First-principles data

In3AlP2Sb2 in Amm2 | rev-vdW-DF2 | computed ε(lowest unoccupied) − ε(highest occupied): 0.000 eV
(1 0 0) tetragonal TiRuAgAl surface in I-4m2, tetragonal, 3.7-Å-thick slab | r2SCAN | avg. NN distance rNN: 2.513 angstrom | separation of the film's two opposite outermost atomic planes: 2.601 angstrom | min. internuclear distance: 2.388 angstrom
In2GaP2Sb in Imm2, (010) surface, 6.3 Å film | HSE06 | avg. NN distance rNN: 2.482 angstrom | separation of the film's two opposite outermost atomic planes: 4.416 angstrom | min. internuclear distance: 2.398 angstrom
RbCuO2 in Cmcm, (100) surface, 12.1 Å film | vdW-DF3-opt2 | CBM depth below vacuum: 3.22 eV
(1 0 0) tetragonal V7Pt surface in I4/mmm, tetragonal, 10.5-Å-thick slab | MACE-MPA-0 (machine-learned potential) | surface energy σ: 2.35 J/m²
monoclinic ordered GaP0.375As0.625 in Cm, monoclinic, neutral P vacancy (site 1 of 3), 32 atoms/cell | PBEsol+D3(BJ) (remark: doubtful) | total spin moment ms of the cell: 0.000 Bohr magnetons | maximum atom-resolved spin moment: 0.000 Bohr magnetons
orthorhombic AuCu14Zn in Amm2, orthorhombic, neutral interstitial C, 48-atom cell, chemical potentials of the pure elements | PBEsol | E_f: 2.36 eV
(1 0 0) monoclinic Ag2GaAl6 surface in C2/m, monoclinic, 16.9-Å-thick slab | HSE06 (remark: doubtful: it includes the strain energy of another functional's geometry) | surface energy σ: 1.02 J/m²